Task: estimate the PET-MAD-S 1.6 (machine-learned potential) result for Cs2FCl in R-3m.
Answer: elastic constant C44 13.75 GPa

Task: estimate the PET-MAD-S 1.6 (machine-learned potential) result for TiWCN in P3m1.
Answer: elastic constant C44 132.1 GPa

Q: What does PBEsol give for LiCdPdSn in F-43m?
A: The elastic constant C44 is 56.46 GPa and the Poisson's ratio (Hill average) is 0.348.

Q: What does LAK give for gold (Au)?
A: The elastic constant C44 is 15.78 GPa, the Poisson's ratio (Hill average) is 0.445, the longitudinal speed of sound in a polycrystal is 2.614 km/s, the transverse speed of sound in a polycrystal is 0.826 km/s and the elastic Debye temperature is 104.5 K.
Measurements on it find a C44 of 42.2 GPa (fcc), a Poisson's ratio of 0.422 (polycrystal, 291 K, worked), a longitudinal speed of sound of 3280 m/s, or 3.28 km/s (fcc, 293 K), a transverse speed of sound of 1.2 km/s (approximate) and a Debye temperature of 165 K (fcc, 0 K, calorimetric).

Q: What does PET-OMAD-S (machine-learned potential) give for ordered GeS1.75Se0.25 in R3m?
A: The elastic constant C44 is 32.10 GPa.

Q: What does MACE-MPA-0 (machine-learned potential) give for ordered In0.2Ga0.8Sb in I-4?
A: The elastic constant C44 is 33.78 GPa, the Poisson's ratio (Hill average) is 0.284, the Vickers hardness (empirical estimate) is 3.610 GPa, the longitudinal speed of sound in a polycrystal is 3.841 km/s, the transverse speed of sound in a polycrystal is 2.109 km/s and the elastic Debye temperature is 222.9 K.

Q: What does MACE-MPA-0 (machine-learned potential) give for CuZn3O4 in P3m1?
A: The elastic constant C44 is 25.58 GPa, the Poisson's ratio (Hill average) is 0.388, the longitudinal speed of sound in a polycrystal is 5.567 km/s, the transverse speed of sound in a polycrystal is 2.381 km/s and the elastic Debye temperature is 347.4 K.

Task: estimate the PET-OMAD-S (machine-learned potential) result for Ga2Al3N4As in R3m.
Answer: elastic constant C44 54.07 GPa

Q: What does SCAN give for platinum (Pt)?
A: The elastic constant C44 is 37.56 GPa, the Poisson's ratio (Hill average) is 0.437, the longitudinal speed of sound in a polycrystal is 3.988 km/s, the transverse speed of sound in a polycrystal is 1.330 km/s and the elastic Debye temperature is 183.5 K.
Experiment gives Pt (Fm-3m) a C44 of 76 GPa (fcc), a Poisson's ratio of 0.38 (293 K), a longitudinal speed of sound of 3.96 km/s (polycrystal, 293 K), a transverse speed of sound of 1.72 km/s and a Debye temperature of 225 K.

Task: estimate the PET-OMat-S (machine-learned potential) result for TaMoN2 in P-6m2.
Answer: elastic constant C44 161.7 GPa, Poisson's ratio (Hill average) 0.279, longitudinal speed of sound in a polycrystal 7.059 km/s, transverse speed of sound in a polycrystal 3.909 km/s and elastic Debye temperature 590.9 K

Task: estimate the PET-OMat-S+D3(BJ) (machine-learned potential) result for indium monotelluride (InTe) in R3m.
Answer: elastic constant C44 10.71 GPa and Poisson's ratio (Hill average) 0.274

Task: estimate the PET-OMat-S (machine-learned potential) result for MnFeCo2 in I-4m2 (remark: not the ground state).
Answer: elastic constant C44 155.3 GPa, Poisson's ratio (Hill average) 0.185, longitudinal speed of sound in a polycrystal 5.488 km/s, transverse speed of sound in a polycrystal 3.410 km/s and elastic Debye temperature 504.8 K

Q: What does r2SCAN give for cuprous sulfide (Cu2S) in Pn-3m?
A: The elastic constant C44 is 1.83 GPa, the Poisson's ratio (Hill average) is 0.487 and the longitudinal speed of sound in a polycrystal is 4.067 km/s.

Q: What does EAM (force field) give for Ni2Co5Pt3 in P3m1?
A: The elastic constant C44 is 59.70 GPa, the Poisson's ratio (Hill average) is 0.360, the longitudinal speed of sound in a polycrystal is 4.477 km/s, the transverse speed of sound in a polycrystal is 2.093 km/s and the elastic Debye temperature is 302.6 K.

Q: What does PET-OMAD-S (machine-learned potential) give for TiTa5C6 in P-3m1?
A: The elastic constant C44 is 207.3 GPa, the Poisson's ratio (Hill average) is 0.269, the longitudinal speed of sound in a polycrystal is 6.199 km/s, the transverse speed of sound in a polycrystal is 3.483 km/s and the elastic Debye temperature is 522.5 K.

Q: What does PBE give for L12 Pt3In in Pm-3m?
A: The elastic constant C44 is 85.54 GPa, the Poisson's ratio (Hill average) is 0.347, the longitudinal speed of sound in a polycrystal is 4.079 km/s, the transverse speed of sound in a polycrystal is 1.976 km/s and the elastic Debye temperature is 258.8 K.
Experiment gives it a Debye temperature of 272 K (Cu3Au type, calorimetric, extrapolated to 0 K).

Task: estimate the EAM (force field) result for Fe6CoNi in P4/mmm.
Answer: elastic constant C44 116.4 GPa

Q: What does PET-OMAD-S (machine-learned potential) give for defect chalcopyrite CdGa2S4 in I-4?
A: The elastic constant C44 is 32.28 GPa, the Poisson's ratio (Hill average) is 0.262, the longitudinal speed of sound in a polycrystal is 4.147 km/s, the transverse speed of sound in a polycrystal is 2.354 km/s and the elastic Debye temperature is 277.2 K.
Experimentally, CdGa2S4 (phase not stated) has a Debye temperature of 373 K (80 K, calorimetric, effective value from heat capacity at the stated temperature).

Q: What does PET-OMAD-S (machine-learned potential) give for Y2Sc3N5 in R-3m?
A: The elastic constant C44 is 146.6 GPa.

Task: estimate the PET-OMAD-S (machine-learned potential) result for In3GaAl2N6 in P3m1.
Answer: elastic constant C44 53.77 GPa, Poisson's ratio (Hill average) 0.311, Vickers hardness (empirical estimate) 10.19 GPa, longitudinal speed of sound in a polycrystal 6.488 km/s, transverse speed of sound in a polycrystal 3.400 km/s and elastic Debye temperature 480.4 K

Task: estimate the PET-MAD-S 1.6+D3(BJ) (machine-learned potential) result for ordered AlP0.8As0.2 in R3m.
Answer: elastic constant C44 41.14 GPa

Q: What does SevenNet-l3i5 (machine-learned potential) give for RuIrCo in P3m1?
A: The elastic constant C44 is 87.74 GPa.

Task: estimate the AM05 result for B2 YAu in Pm-3m.
Answer: elastic constant C44 44.80 GPa, Poisson's ratio (Hill average) 0.327, longitudinal speed of sound in a polycrystal 3.854 km/s, transverse speed of sound in a polycrystal 1.954 km/s and elastic Debye temperature 231.7 K

Q: What does PET-OMat-S (machine-learned potential) give for IrCoNi2Si8 in P4mm?
A: The elastic constant C44 is 57.46 GPa, the Poisson's ratio (Hill average) is 0.366, the longitudinal speed of sound in a polycrystal is 5.993 km/s, the transverse speed of sound in a polycrystal is 2.758 km/s and the elastic Debye temperature is 386.5 K.

Task: estimate the PET-MAD-S 1.6 (machine-learned potential) result for Cs2CuBiI6 in P4/mmm.
Answer: elastic constant C44 8.66 GPa

Task: estimate the PET-MAD-S 1.6 (machine-learned potential) result for ordered Zr5Al0.5Ga0.5Sb3 in P-31m.
Answer: elastic constant C44 51.60 GPa, Poisson's ratio (Hill average) 0.258, longitudinal speed of sound in a polycrystal 4.885 km/s, transverse speed of sound in a polycrystal 2.790 km/s and elastic Debye temperature 332.9 K

Task: estimate the WC result for ordered KCd0.5Zn0.5Bi in P-6m2 (remark: doubtful).
Answer: elastic constant C44 10.11 GPa, Poisson's ratio (Hill average) 0.236, longitudinal speed of sound in a polycrystal 2.757 km/s, transverse speed of sound in a polycrystal 1.620 km/s and elastic Debye temperature 164.6 K

Task: estimate the GFN1-xTB (tight binding) result for ordered Si0.5Ge0.5 in P63mc (initial space group P63mc).
Answer: elastic constant C44 29.13 GPa

Task: estimate the PBE result for Hg3SSe2 in I-4m2 (lattice parameters set to Cd3SSe2 values).
Answer: elastic constant C44 19.68 GPa, Poisson's ratio (Hill average) 0.388, longitudinal speed of sound in a polycrystal 3.037 km/s, transverse speed of sound in a polycrystal 1.302 km/s and elastic Debye temperature 143.0 K

Task: estimate the Stillinger-Weber (force field) result for CdZn5Te6 in P3m1.
Answer: elastic constant C44 17.55 GPa

Q: What does MACE-MPA-0 (machine-learned potential) give for Sr5OSe4 in I4/mmm?
A: The elastic constant C44 is 24.12 GPa.

Task: estimate the MACE-MPA-0 (machine-learned potential) result for AgCuAl in P3m1.
Answer: elastic constant C44 32.53 GPa, Poisson's ratio (Hill average) 0.338, longitudinal speed of sound in a polycrystal 4.391 km/s, transverse speed of sound in a polycrystal 2.170 km/s and elastic Debye temperature 292.7 K